{"formula": "Sc₃CO₂", "sg": "C2/m, #12", "xc": "r2SCAN, for its lowest face", "surface energy [J/m²]": 1.27, "work function [eV]": 1.75}